DFT results

According to DFT (r2SCAN), KO₈Os₂Rb₃ [#164] has a net spin moment of 0.00 μB/atom.
According to DFT (r2SCAN), AgAuPd₆ [#12] has a net spin moment of 0.18 μB/atom.
According to r²SCAN+U+rVV10, Cl₄CoCsTl [#11] has a net spin moment of 0.00 μB/atom.
According to DFT (r2SCAN), K₂O₅PuRb [#71] has a net spin moment of 0.00 μB/atom.
According to DFT (r2SCAN), LiAg2PdCl6 [P1] has a net spin moment of 0.00 μB/atom.
At the r²SCAN+U+rVV10 level, Cl₈RbTlV₂ [#148] shows a net spin moment of 0.33 μB/atom.
At the DFT (r2SCAN) level, CoLa₈Ni₂Ru [#10] shows a net spin moment of 0.00 μB/atom.
At the DFT (r2SCAN) level, AmCu₂ [#191] shows a net spin moment of 0.00 μB/atom.
At the DFT (r2SCAN) level, AgO₅PPu [#15] shows a net spin moment of 0.50 μB/atom.
At the DFT (r2SCAN) level, Co₂Nb₂Pt [#127] shows a net spin moment of 0.00 μB/atom.
At the DFT (r2SCAN) level, AuMnZn₂ [#216] shows a net spin moment of 0.99 μB/atom.
At the DFT (r2SCAN) level, CoGa₂IO₈ [#65] shows a net spin moment of 0.00 μB/atom.
At the r²SCAN+U level, cubic quadruple perovskite Mn₇O₁₂Pb shows a net spin moment of 1.35 μB/atom.
According to DFT (r2SCAN), La2Mn2Zn15 [R-3m] has a net spin moment of 0.00 μB/atom.
At the r²SCAN+U level, BaMn₂O₈P₂ [#5] shows a net spin moment of 0.00 μB/atom.
According to DFT (r2SCAN), Yb2Ni7 [R-3m] has a net spin moment of 0.36 μB/atom.